Computed values

LaRhCuZn (R3m), (11-20) surface, 8.5 Å film
functional: MS-PBEl
computed VBM–CBM gap: 0.0 eV

tetragonal Co<sub>3</sub>Si (I4/mcm), (101) face, 6.0-Å-thick slab
functional: HSE06 hybrid DFT
computed VBM–CBM gap: 0.0 eV
observed: bulk Co3Si (phase not stated): band gap = 0 eV (metallic, no gap)

SnZn<sub>5</sub>Sc<sub>6</sub>, film, in (010) orientation,, slab thickness ca. 7 Å, Miller indices {110} in the underlying cubic lattice, Mg substitution at the outermost Sc positions
functional: HSE06 hybrid DFT
computed VBM–CBM gap: 0.0 eV

orthorhombic CrW<sub>2</sub> (Cmcm), (001) face, 10.9-Å-thick slab
functional: DFT-LDA
computed VBM–CBM gap: 0.0 eV

hexagonal MnCsBr<sub>3</sub> (P6<sub>3</sub>/mmc)
functional: HSE06 hybrid DFT
remark: not the ground state
computed VBM–CBM gap: 3.5 eV

CsRbBr2F2 (Cmcm)
functional: HSE06 hybrid DFT
computed VBM–CBM gap: 3.8 eV

TaAl (P63/mmc), (11-20) surface, 8.7 Å film
functional: HSE06 hybrid DFT
computed VBM–CBM gap: 0.0 eV
observed: bulk TaAl (phase not stated): band gap = 0 eV (metallic, no gap)

Sn3SiGe (Imma)
functional: HSE06 hybrid DFT
computed VBM–CBM gap: 0.0 eV

orthorhombic NiSrO<sub>3</sub> (Pnma), (001) face, 10.7-Å-thick slab
functional: r2SCAN meta-GGA
computed VBM–CBM gap: 0.0 eV

trigonal Y<sub>2</sub>CF<sub>2</sub> (P-3m1)
functional: WC
computed VBM–CBM gap: 1.1 eV

orthorhombic LaYO3 (Pnma)
functional: B3PW91
computed VBM–CBM gap: 6.6 eV

monoclinic SnPd<sub>2</sub>BaSb (P2<sub>1</sub>/m)
functional: DFT (PBEsol)
computed VBM–CBM gap: 0.0 eV

monoclinic SnAuPt<sub>4</sub> (P2<sub>1</sub>/m)
functional: rMS-RPBEl
computed VBM–CBM gap: 0.0 eV

monoclinic TaHf<sub>2</sub>Ca<sub>3</sub>N<sub>6</sub> (C2/m), (100) face, 20.8-Å-thick slab
functional: HSE06 hybrid DFT
computed VBM–CBM gap: 0.0 eV

cubic InPd<sub>2</sub>Ti (Fm-3m), (110) face, 4.5-Å-thick slab
functional: DFT (PBEsol)
computed VBM–CBM gap: 0.0 eV

BaSrCo4O6 (C2/m)
functional: HSE06 hybrid DFT
remark: doubtful: the cells may differ in a second way, such as a distortion that only some of them made, so their differences needn't come from the stated change
computed VBM–CBM gap: 2.4 eV